Pt4Si3As (P2_1, no. 4)
functional: PBEsol
average volume per atom: 16 Å^3/atom

ordered Sn0.5Si0.5F3 (R-3, no. 148)
functional: r²SCAN+rVV10
average volume per atom: 13 Å^3/atom

Zn2AlSbSe2 (C222)
functional: r2SCAN
average volume per atom: 25 Å^3/atom

NaHf4Nb6Sn4C8 (P2/m, no. 10)
functional: r2SCAN
average volume per atom: 16 Å^3/atom